Computed values

Compound & Symmetry & System & Functional & Remark & Result \\
\hline
reaction Sc(CH3NC(CH3)NCH2)* → Sc* + CH3NC(CH3)NCH2* on Sc/Si-terminated ScSi(010) (axes c < a < b) & - & - & harmonic transition-state theory on RPBE//rev-vdW-DF2 & the program warned about an electronic state & 200 °C forward rate constant, log10(k/s⁻¹) -4.0; 300 °C forward rate constant, log10(k/s⁻¹) -1.1; 400 °C forward rate constant, log10(k/s⁻¹) 0.9; log10 of the reverse reaction rate per site in s⁻¹ at unit coverages and 300 °C 8.5 \\
otherwise H-passivated Si(110) surface & - & reaction SiH2(g) → SiH2* (addition to dangling bonds; the Si atom bridges the two sites) at two bonded surface atoms (bare Ge and bare Ge), 1.25 nm² supercell & HSE06-D3(BJ)//r2SCAN+rVV10 with a CCSD(T) cluster correction & not checked against measurements; a structure isn't fully relaxed & reaction energy relative to the separated reactants -2.84 eV \\
reaction IrH(PF3)4(g) + 5/2 (CH3)2NNH2(g) → Ir(s) + 2 HN(CH3)2(g) + 4 PF3(g) + HCN(g) + 2 NH3(g) & - & - & optB88-vdW//rev-vdW-DF2 & this method missed its lab check, putting depositions too far uphill & ΔE_rxn (electronic) 0.40 eV; Δ_rG at 200 °C, p_i = 1 bar for every gas -4.17 eV; Δ_rG at 300 °C, p_i = 1 bar for every gas -5.05 eV; Δ_rG at 400 °C, p_i = 1 bar for every gas -5.92 eV \\
Ca3Au4 & R-3 & r2SCAN structure & HSE06 + Boltzmann transport with a constant mean free path & the same calculation in r2SCAN missed its lab check & ordinary Hall effect (OHE) coefficient in a weak a-axis magnetic field at 295 K (negative for electrons) -1.04 ×10⁻¹⁰ m³/C; ordinary Hall coefficient R_0 in the low-field limit (T = 295 K, H ∥ c, negative for electrons) -3.43 ×10⁻¹⁰ m³/C; orientation-averaged normal Hall coefficient at 295 K (low field, negative for n-type conduction) -1.83 ×10⁻¹⁰ m³/C \\
amorphous Ga-Zn oxide (Ga:Zn = 5:1) & - & O atom (bonded to 2 Ga and 1 Zn at 1.83 to 1.99 Å) (the higher in coupling of 2 such), defect-free, quenched sample 2 & HSE06 on r2SCAN geometries & such values missed their lab check; a learned potential made the glass & C_Q(¹⁷O) 5.57 MHz \\
amorphous 1:3:6 indium-gallium-zinc oxide & - & Zn atom (bonded to 3 O; 3.34 Å from the defect) at an O vacancy holding one H (charge -1; as H on metal; the missing O was bonded to 1 Ga and 2 Zn; nearest metals Ga at 1.5 Å, Zn at 1.7 Å, Zn at 1.8 Å, Zn at 2.7 Å and Ga at 3.3 Å) & DFT-r2SCAN & not checked against measurements; a learned potential made the glass; metals trap two of the electrons, and in HSE06 such forms are almost never as stable as charge +1; without the cell's charged background, about 0.2 eV higher per unit of positive charge; with the core hole its sign may differ & initial-state Zn 1s core-level shift (CLS) from the mean Zn binding energy in the defect-free film 0.60 eV; ΔE_B(Zn 1s, initial state) with respect to the same site in the defect-free cell -0.06 eV \\
Y–OH bond cleavage in gas-phase Y(OH) & - & - & PBE0-D3(BJ)//ωB97X-D3(BJ) & not checked against measurements; an atom's spin-orbit lowering may be too small & bond dissociation energy at 0 K 5.43 eV \\
gaseous Cu(hfac)⁻ & - & doublet, anion of: (hexafluoroacetylacetonato)copper & ωB97X-D3(BJ) & - & Hirshfeld atomic charge of Cu 0.35 e; Hirshfeld charge on the hexafluoroacetylacetonato ligand -1.35 e; Hirshfeld spin on Cu 0.02; Hirshfeld spin population on the hexafluoroacetylacetonato ligand 0.98 \\
2H-AlN & - & interstitial W atom (W_i), uncharged defects, mean over crystal directions & PBEsol (partly with r2SCAN force constants) + T-matrix and Boltzmann transport & the same calculation in r2SCAN missed its lab check; from a small supercell, whose images affect the defect strongly & lattice thermal conductivity at 300 K for a defect concentration of 1 × 10¹⁷ cm⁻³ 310 W m⁻¹ K⁻¹; 300 K lattice thermal conductivity at a defect density of 1E18 cm-3 293 W m⁻¹ K⁻¹; phonon contribution to the thermal conductivity at 300 K with 1 × 10¹⁹ defects per cm³ 204 W m⁻¹ K⁻¹; phonon thermal conductivity at 300 K and a defect density of 1 × 10²⁰ cm⁻³ 74.7 W m⁻¹ K⁻¹ \\
amorphous AlF3 & - & reaction Al* + 3 F* + 2 SiH4(g) → Al vacancy + AlH2F(g) + 2 SiH3F(g) at a top Al atom (originally bonded to 5 F), 1.39 nm² supercell & RPBE//r2SCAN+rVV10 & r2SCAN+rVV10 missed its lab check on which materials etch; one site of one small amorphous model & overall energy of reaction per atom etched 3.57 eV \\
reaction Co(CH3C(O)CHC(CH2)O)(acac)* → Co(acac)* + CH3C(O)CHC(CH2)O* on Si-terminated CoSi2(111) & - & acac: acetylacetonate & r2SCAN+rVV10//rev-vdW-DF2 & this method puts whole depositions too far uphill & surface reaction energy ΔE, each adsorbate in its own cell -0.82 eV \\
Si(100)-(2×1), with one Cl on each dimer atom versus amorphous SiO2 with 4.1 OH per nm² & - & initial uptake of methylsilane with no inhibitor, precursor at 10 Pa & transition-state theory on rev-vdW-DF2//r2SCAN+rVV10 (no better than guessing on published processes) & this method missed its lab check on sticking probabilities; first steps on ideal surfaces, not a film's selectivity; one patch of a glass that a learned potential made; the limits are for a further step that takes 1 s or no time; the slab has a lower form; this approach missed its lab check on selectivity; uptake on Cl-terminated Si may be too high & lower limit of the log10 uptake rate ratio (Cl-terminated Si/SiO2) at 400 °C -11.5; lower limit of the log10 uptake rate ratio (Cl-terminated Si/SiO2) at 500 °C -11.7; lower limit of the log10 uptake rate ratio (Cl-terminated Si/SiO2) at 600 °C -11.9; log10 uptake rate ratio (Cl-terminated Si/SiO2, 400 °C, upper bound) -2.0; log10 uptake rate ratio (Cl-terminated Si/SiO2, 500 °C, upper bound) -1.7; log10 uptake rate ratio (Cl-terminated Si/SiO2, 600 °C, upper bound) -1.4 \\
monoclinic-phase HfO2(010) capacitor with W(110) electrodes and 5.6 excess O atoms per nm² & - & W atom (bonded to 1 O at 2.17 Å and 10 W at 2.68 to 3.21 Å; bonded to the added O; 4.4 Å into the electrode from the electrode's outer plane) at interstitial O (3.5 Å into the electrode from the electrode's outer plane) in a stack & LAK ΔSCF on r2SCAN geometries & atoms' shifts narrowly missed their lab check; one small model of the interface & E_B(W 4f7/2) relative to E_F, calibrated to one measured peak 31.45 eV; W 4f core-electron binding energy (CEBE) minus its mean inside the electrode without the defect 0.29 eV \\
In3AlAs4 & P-43m & B on As's site, an ordered alloy & DD-RSH-CAM & spin-orbit coupling matters here, and is left out & (−1/−2) defect level above the top of the valence band 0.50 eV; (−1/−2) defect level below the bottom of the conduction band 0.65 eV \\
zinc-blende GaSb & F-43m & interstitial C & r2SCAN+rVV10 with HSE06 band edges & an unsure finite-size correction; a lower state may be missing; not converged with the cell's size; unreliable, as a larger cell changes the relaxation energy greatly & relaxation energy for hole capture in charge state -1 0.74 eV; avg. phonon energy (h⁺ capture at q = -1) 13 meV \\
La interstitial in a-LaAlO3 & - & q = +2 e, Fermi level in mid-gap, arithmetic mean over the global-minimum sites of the cells & HSE06 on r2SCAN geometries & not checked against measurements; a learned potential made the glass; charge or spin leaves the guest in some cells & solution energy (atomic La reference) -6.88 eV \\
the gas-phase reaction BH2(nPr) → BH3 + propene & - & - & transition-state theory on PBE0-D3(BJ)//ωB97M-V & not checked against measurements; the saddle lies below the separated products & log10(k∞/s⁻¹) at 200 °C 1.4; log10(k∞/s⁻¹) at 300 °C 4.2; log10(k∞/s⁻¹) at 400 °C 6.1 \\
amorphous InGaZnO4 with a low mass density of 5.53 g cm⁻³ & - & O atom (bonded to 2 In and 2 Ga at 1.87 to 2.55 Å), defect-free quenched configuration #1 & HSE06 on r2SCAN geometries & such values missed their lab check; a learned potential made the glass; the sign means little, as η is near 1 & C_Q(¹⁷O) -2.28 MHz \\
BAs & F-43m & Frank partial of interstitial type, Burgers vector 1/3⟨111⟩, line along ⟨110⟩, fault plane (111), core structure: 5/7 ring, with every atom fourfold, dipole array with cores 17 Å apart & HSE06 on r2SCAN geometries & the same calculation in r2SCAN missed its lab check; the cell has little or no gap, so it may not be converged; an electronic state is unsure & core energy relative to the lowest-energy core structure in r2SCAN, average of the As and B cores 0.046 eV/Å \\
W on Ga's site with added H near the interface of amorphous SiO2 on amorphous InGaZnO4 (model 2) & - & 6.8 Å into the amorphous InGaZnO4 from interface 1 & DFT-HSE06 & one site in one model; includes a wider rearrangement of the stack; an unsure charge correction; not checked against measurements & DFT reaction energy of passivation against H2 molecules, E_F at mid-gap in amorphous InGaZnO4 (negative values exothermic) -2.40 eV \\
Zr4Al3 & P6/mmm & interstitial O atom (O_i) & DFT-PBEsol & not checked against measurements & E_f − E_f,min for O sites, Zr-rich limit bounded by zero native defect formation energy 0.00 eV; E_f − E_f,min for O sites, Al-rich limit bounded by zero native defect formation energy 0.00 eV; defect formation energy relative to the lowest-energy O site, with chemical potentials halfway between their extremes 0.00 eV \\
fragmentation of adsorbed SiH3Cl into adsorbed SiH2Cl and one hydrogen adatom on the Si-terminated (111) face of C54 TiSi2 precovered with chlorine at an areal density of 10.3 atoms/nm² & - & supercell area of 1.36 nm² & r2SCAN+rVV10//rev-vdW-DF2 & the same calculation in rev-vdW-DF2 missed its lab check on clean surfaces' barriers; the surface itself rearranges; the layer rearranges into a lower form than its reference; the layer has a lower arrangement that the search missed; counts from the reactant's rearranged layer; the top may be too high, as its layer is in a higher form than the reactant's; may include a further rebuilding of the surface & E_a from the adsorbed reactant 1.46 eV \\
clean W(110) single-crystal surface & - & ordered monolayer of the phosphonic acid C4H11O3P (R-PO(OH)2 → RPO3* + H2, R = butyl), coverage 4.04 molecules nm⁻², 2 per surface cell & r2SCAN+rVV10 on rev-vdW-DF2 geometries & this kind of calculation missed its lab check; such changes were mostly too negative & ΔΦ -1.79 eV \\
gas-phase silylation Ni(CH2CHCH2)Cp + Si2H6 → Ni(SiH3)Cp + SiH3CH2CHCH2 & - & - & PW6B95-D3(BJ)//ωB97X-D3(BJ) & not checked against measurements & reaction enthalpy ΔH_r (298 K) 66.9 kJ mol⁻¹ \\
clean α-Al2O3(0001) surface & - & C atom (bonded to 2 H, C and Zn, and to Al of the surface; C-C 1.54 Å, C-Zn 2.18 Å, C-surface Al 2.13 Å) of intact adsorbed ZnEt2, coverage 0.73 × 10¹⁴ cm⁻² & PBEsol ΔSCF on r2SCAN+rVV10 geometries & not checked against measurements; at best metastable, as a reacted form is lower & core-level C 1s binding-energy shift (relative to C bonded to 2 H, C and Zn in gaseous ZnEt2) 0.19 eV \\
CuAu-type InGaAs2 & - & antisite As on the In sublattice (As_In), ordered alloy, lowest-energy configuration for each charge state & DD-r2SCAN & not checked against measurements & relaxation volume (charge state +1, electron reservoir at the VBM) -1.2 Å³; relaxation volume ΔV_rel of the +1 charge state, Fermi energy at the conduction band edge 14.7 Å³; strain derivative of the defect formation energy, dE_f/dε, for biaxial tension in the (001) plane, q = +1, E_F at the VBM -29 meV/%; sensitivity of the formation energy to tensile strain along [100] of the tetragonal unit cell with transverse directions stress-free, charge state +1, E_F = VBM -14 meV/% \\
N-decorated Σ5 (310)[001] symmetric tilt GB in face-centred cubic Cu & - & interstitial site, solute coverage 2.47 atoms/nm² & r2SCAN + Landauer transport & this method missed its lab check on pure metals' clean boundaries; may not be converged & additional specific resistance due to the solute 0.398 fΩ m²; AR 0.550 fΩ m²; mean probability of electron backscattering at the interface 38.6 %; specific Landauer conductance (per unit area) 0.7019 ×10¹⁵ S/m² \\
the gas-phase reaction MoH2Cp2 + HOSiH2OSiH2OH → MoH(OSiH2OSiH2OH)Cp2 + H2 & - & second reactant: a molecular model of a pair of neighbouring silanols; surface modeled: silica & transition-state theory with Eckart tunneling on ωB97M-V//ωB97X-D3(BJ) & not checked against measurements; a proton relay through the neighboring OH wasn't searched, and can be far lower & base-10 logarithm of the limiting high-pressure rate constant k_∞ in cm³ molecule⁻¹ s⁻¹ at 100 °C -36.6; base-10 logarithm of the limiting high-pressure rate constant k_∞ in cm³ molecule⁻¹ s⁻¹ at 200 °C -32.2; base-10 logarithm of the limiting high-pressure rate constant k_∞ in cm³ molecule⁻¹ s⁻¹ at 300 °C -29.4; base-10 logarithm of the limiting high-pressure rate constant k_∞ in cm³ molecule⁻¹ s⁻¹ at 400 °C -27.3 \\
gaseous Mo(C2Me2)(CO)4 & - & name: (2-butyne)tetracarbonylmolybdenum & r2SCAN-D4//ωB97X-D3(BJ) & not checked against measurements & ionization energy without geometry relaxation 7.56 eV; adiabatic ionization energy 7.42 eV; vertical electron affinity (VEA) 0.67 eV; adiabatic electron affinity 1.02 eV; vertical detachment energy of the anion 1.75 eV \\
diamond cubic Si & Fd-3m & C on Si's site next to N on Si's site, charge -1, C3v symmetry, local vibrational mode: the highest of 2, 2-fold degenerate & DFT-r2SCAN & - & fraction of the mode's kinetic energy localized on the defect's C atom 0.81; higher of the kinetic energy distribution (KED) fractions for the 2 silicon atoms 1.86 Å from the defect's carbon 0.07; lower of the kinetic energy distribution (KED) fractions for the 2 silicon atoms 1.86 Å from the defect's carbon 0.06; kinetic energy fraction of the mode localized on a Si neighbor at 1.87 Å from the defect C 0.06 \\
amorphous SiO2 surface with an OH density of 4.1 nm⁻² & - & (cyclopentadienyl)trimethoxohafnium adsorbed on a full inhibitor layer of acetic acid (bound by AcOH + OH* → C2H3O2* + H2O; 3.4 per nm²), surface cell area 1.45 nm² & optB88-vdW//r2SCAN+rVV10 & not checked against measurements; one patch of a glass that a learned potential made; the slab has a lower form & ΔE_ads for the molecularly adsorbed state (negative = stable) -1.03 eV \\
PtAg3 & Pm-3m & - & TASK & not checked against measurements & ballistic-limit conductance per cross-sectional area, current crossing the (001) plane 0.692 ×10¹⁵ S/m²; ballistic-limit conductance per cross-sectional area, current crossing the (110) plane 0.723 ×10¹⁵ S/m²; ballistic-limit conductance per cross-sectional area, current crossing the (111) plane 0.707 ×10¹⁵ S/m²; orientation-averaged ballistic conductance per unit area 0.701 ×10¹⁵ S/m² \\